Calculated properties

Calculations on KRbCdSnCl6 (R3) with HSE06 yield a calculated bandgap of 3.09 eV.